Computed values

a-InGaO (In:Ga = 1:2), O atom (bonded to 3 Ga; 2.84 Å from the defect) at an O vacancy holding one H (charge +1; as H on metal; the missing O was bonded to 3 Ga; nearest metals Ga at 1.9 Å, Ga at 1.9 Å, Ga at 2.6 Å, In at 3.2 Å and Ga at 3.3 Å)
functional: r²SCAN
remark: such values missed their lab check; a learned potential made the glass
C_Q (e²qQ/h) of ¹⁷O: 6.04 MHz
electric field gradient asymmetry parameter: 0.20